{"formula": "PdPt7GeSi7", "sg": "P1", "xc": "GGA-PBE", "remark": "doubtful: it includes the strain energy of another functional's geometry", "enthalpy of mixing ΔH_mix from the Pm end members Pt8GeSi7 and Pd8GeSi7 [meV per atom]": -2.386}